First-principles data

When the v<sub>V</sub> defect in BiVO<sub>4</sub> (bismuth vanadate) (No. 60) (in the growth that favours it most) is calculated with r2SCAN with HSE06 band edges (remark: further charges may be stable), the formation energy for E<sub>F</sub> in the middle of the band gap is 4.29 eV. We ran r2SCAN+rVV10 on the (110) facet of Cu(BF<sub>4</sub>)<sub>2</sub> (copper(II) tetrafluoroborate) (No. 12) (F termination above F and B) and found that its isotropic part of the surface stress tensor (positive for tension) is 0.2 N/m. When the V<sub>Al</sub>-Ca<sub>Al</sub> complex in AlN (aluminum nitride) is calculated with r²SCAN (remark: Ca_Al–v_Al(-4) may not be converged; Ca_Al–v_Al can rearrange into a lower defect; v_Al can rearrange into a lower defect), the binding energy (positive means attraction) for Ca<sub>Al</sub>′ + V<sub>Al</sub>′′′ → (Ca<sub>Al</sub>-V<sub>Al</sub>)′′′′ is -0.69 eV. We ran r2SCAN+rVV10 with HSE06 band edges on the Al<sub>Si</sub> defect in Si<sub>2</sub>Se<sub>3</sub>S (No. 8) (remark: further charges may be stable) and found that its transition level ε(0/-) measured from the VBM is 0.97 eV and its transition level ε(0/-) measured down from the CBM is 1.92 eV. When the Al<sub>2</sub>Ba<sub>3</sub>Si<sub>2</sub>(001) surface (No. 71) (Ba termination above Si) is calculated with r²SCAN, the specific surface energy is 0.32 J/m². When the neutral V<sub>Y</sub> defect in yttrium orthoaluminate perovskite (Y-rich) is calculated with r²SCAN, the formation energy E<sub>f</sub> is 13.98 eV. We ran HSE on the Li<sub>i</sub>-N<sub>O</sub> complex in monoclinic hafnium oxide (remark: N_O–Li_i(+6) may not be converged; N_O–Li_i(+5) may not be converged) and found that its transition level ε(6+/5+) measured from the VBM is 0.59 eV and its transition level ε(6+/5+) measured down from the CBM is 5.10 eV. We ran r2SCAN+rVV10 on the (010) surface of C3H12NNaO8P2 (P-1) (ending in O over H, from the bulk band edges) and found that its E<sub>vac</sub> − E<sub>VBM</sub> is 7.08 eV. We ran r2SCAN+rVV10 with HSE06 band edges on the H<sub>i</sub> defect in Sc<sub>2</sub>GeTe<sub>4</sub> (No. 12) (in the growth that favours it most) and found that its formation energy at the VBM for charge state +1 is 1.35 eV and its formation energy at the VBM for charge state -1 is 1.83 eV. We ran r²SCAN on Ge<sub>64</sub>O (No. 215) and found that its E<sub>f</sub> is 0.02 eV per atom. When the InPtTb(11-21) surface (No. 189) (PtIn termination above Tb and, on the other side, 2 Pt termination above 2 Tb) is calculated with r²SCAN, the average surface energy is 1.17 J/m² and the half the trace of the mean surface stress tensor (tensile positive) is 1.3 N/m. We ran r2SCAN+U on the ScNiSr<sub>3</sub>O<sub>6</sub>(010) surface (No. 15) (2 Sr termination above 2 O, from the bulk band edges) and found that its EA is 2.22 eV. We ran r²SCAN on a random alloy of Al3.733Sb0.267C3 (R-3m) and found that its mean nearest-neighbor Al–C bond distance is 2.06 angstrom and its mean nearest-neighbor Sb–C bond distance is 2.36 angstrom. When interstitial H next to interstitial O in α-Al2O3 (R-3c) is calculated with HSE (remark: the host may rearrange around H_i–O_i(+3); the host may rearrange around O_i(+2)), the binding energy (positive means attraction) for H<sub>i</sub><sup>•</sup> + O<sub>i</sub><sup>••</sup> → (H<sub>i</sub>-O<sub>i</sub>)<sup>•••</sup> is -0.20 eV. We ran r2SCAN with HSE06 band edges on the N<sub>O</sub> defect in Zn<sub>2</sub>YLaAs<sub>2</sub>O<sub>2</sub> (No. 99) and found that its transition level ε(0/-) measured from the VBM is 0.01 eV and its transition level ε(0/-) measured down from the CBM is 1.56 eV. When the Fe<sub>3</sub>MnHf<sub>2</sub>(01-12) surface (No. 166) (half a layer of Hf termination above 2 Fe) is calculated with r²SCAN, the E<sub>vac</sub> − E<sub>F</sub> is 3.80 eV.